Simulation summary

| formula | space group | functional | total magnetic moment per atom [μ_B/atom] |
|---|---|---|---|
| Sc-Co-Cu compound Sc8CoCu2 | C2/m | r²SCAN | 0.07 |